BeGaAsTe (Pmn21) by DFT-HSE06 → complexity factor of the electrons in HSE06 1.7, electron mass in HSE06, in the lightest direction 0.14 mₑ, electron mass in HSE06, in the heaviest direction 1.12 mₑ, least vertical distance from the electrons' band to the next, near its edge, in HSE06 0.03 eV, assured complexity factor of the electrons in HSE06 1.6, assured density-of-states mass of the electrons in HSE06 0.37 mₑ
(43̄1̄1) IrRu₃Sb₉Te₃ surface (R3) by DFT-r2SCAN (remark: may be polar) → surface energy 0.99 J/m2
ThPt₂S₄ (I4₁/a) by DFT-r2SCAN → net magnetic moment 0.00 μB/atom
Sn₂InLiP₄ (I4̄) by DFT-r2SCAN → calculated band gap 1.33 eV